DFT results

## MgS [P6_3mc]
PBEsol results
remark: doubtful: it includes the strain energy of another functional's geometry
heat of formation: -1.4 eV per atom
experiment: MgS (niningerite, Fm-3m): formation enthalpy -348 kJ/mol (298.15 K)

## ZrTi2N3(10-10) surface [P-3m1], 8.0 Å thick
PBEsol results
nearest-neighbor distance averaged over all atoms: 2.017 Å
film thickness (nucleus to nucleus): 6.770 Å
minimum atomic pair distance r_min: 1.926 Å

## RbBiO3 [Pm-3m]
PBEsol results
polycrystalline Poisson's ratio ν (Hill average): 0.184
longitudinal sound speed in the polycrystalline material: 5.018 km s⁻¹
S-wave velocity of the polycrystalline material: 3.123 km s⁻¹
Debye characteristic temperature from elastic data: 411.3 K

## Mg2PtSi [P6_3/mmc], neutral V_Mg, 32 atoms/cell
SCAN results
DOS within ~0.4 eV of E_F: 0.188 states/eV per atom